Calculated properties

When Mg3InAl (Pnma, #62) is calculated with r²SCAN, the V/N is 21 Å³ per atom.

When brannerite-type copper(II) metavanadate (C2/m, #12) is calculated with r²SCAN, the V/N is 11 Å³ per atom.

When Sc3HfBi4 (Cmmm, #65) is calculated with r2SCAN+rVV10, the V/N is 26 Å³ per atom.

When AuSnTe4 (P2/m, #10) is calculated with r2SCAN+rVV10, the V/N is 32 Å³ per atom.

When FeGa5 (I4/mcm, #140) is calculated with r²SCAN, the V/N is 16 Å³ per atom.

We ran r2SCAN+rVV10 on C8H24N4O20P4 (P-1) and found that its V/N is 9 Å³ per atom.

We ran r²SCAN on Rb2MgH2F2 (I4/mmm, #139) and found that its V/N is 16 Å³ per atom.

When Cu2TeI4 (I4/m, #87) is calculated with r2SCAN+rVV10, the V/N is 32 Å³ per atom.